First-principles data

With DFT-PBEsol, we obtain for a (100) film of SrAg5In (~7 Å thick, outermost Ag replaced by Au) a density of states within about 0.2 eV of the Fermi level of 0.355 states/eV per atom.